Computed values

Crystal	Space group	Theory	Result
ScVFe	Imma	r²SCAN	wavelength (dip in reflectance) 460 nm; reflectance (dip in reflectance) 50 %
Yb$_2$Ge$_2$O$_7$	Fd$\bar{3}$m	r²SCAN	magnetisation 0.20 T
Nb$_4$MoRh$_5$	Pmmm	r²SCAN	mean Bader charge (Nb) 1.06 e; mean Bader charge (Mo) 0.58 e; mean Bader charge (Rh) -0.96 e
Co$_3$CuN	Pm$\bar{3}$m	r²SCAN	permittivity at 633 nm (ε1) 6.4; permittivity at 633 nm (ε2) 25